Formula & Space group & Method & Calculated Eg [eV] & measured \\
\hline
MgGeP2 & I-42d & hybrid DFT (HSE06) & 2.13 & MgGeP2 (sphalerite, F-43m): band gap 2.0 eV \\